Simulation summary

Q: What does r2SCAN+rVV10//rev-vdW-DF2 give for the reaction Ru(acac)3* + O* → Ru(CH3C(O)CHC(CH2)O)(acac)2* + OH* on Ru(0001) precovered with 5.0 O per nm² (1.59 nm² cell, acac: acetylacetonate) (remark: the same calculation in rev-vdW-DF2 missed its lab check on clean surfaces' barriers; the clean surface's cell may differ in width)?
A: The transition-state destabilisation relative to the clean surface, both energies referenced to the gas (positive = less stable) is 1.16 eV.

Q: What does rev-vdW-DF2 give for the dissociation of adsorbed SiF₄ into adsorbed SiF₃ and F on Si-precovered Mo(110) (14.3 Si atoms per nm²) (1.12 nm² of surface per periodic cell) (remark: this method missed its lab check on clean surfaces' barriers; the clean surface's value is doubtful; it binds differently on the clean surface)?
A: The transition-state destabilisation relative to the clean surface, both energies referenced to the gas (positive = less stable) is 0.73 eV.